{"formula": "barium chromium niobium oxide (Ba₂CrNbO₆)", "sg": "P6₃/mmc, No. 194", "xc": "r²SCAN+U", "shear modulus [GPa]": 91.4, "Young's modulus [GPa]": 228, "Poisson ratio": 0.25, "density [g/cm³]": 6.35, "hydrostatic bulk modulus [GPa]": 149, "universal anisotropy index": 0.02}
{"formula": "zinc-blende CoO", "sg": "F-43m", "xc": "r²SCAN+U", "energy above hull [meV/atom]": 0.0, "density [g/cm³]": 5.25, "lab value": "CoO (rock salt, Fm-3m): density 6.44 g/cm³ (303 K, X-ray density)"}